Calculated properties

We ran HSE06 hybrid DFT on Sc3InN4 (space group Pm-3m) (at 5 GPa) and found that its calculated minimum vertical band gap is 1.774 eV.